{"formula": "BaHfSb2S6", "sg": "R3, #146", "xc": "r2SCAN meta-GGA", "mass per unit volume [g cm⁻³]": 4.53, "decomposition energy (negative if stable) [meV/atom]": 112, "cohesive energy per atom [eV atom⁻¹]": 4.25}